Computed values

[PET-OMAD-S (machine-learned potential)] Sc₄Cu₃Ru (space group Im-3m): Voigt–Reuss–Hill shear modulus = 45.16 GPa, isotropic Young's modulus in the Voigt–Reuss–Hill (VRH) scheme = 118.6 GPa, maximum zone-centre vibrational frequency of the computational cell = 251.2 1/cm, ScRu–ScCu mixing energy (Pm-3m endmembers as reference) = -30.66 meV per atom, polycrystalline Poisson's ratio ν (Hill average) = 0.313, longitudinal wave velocity of the polycrystalline aggregate = 5.256 km/s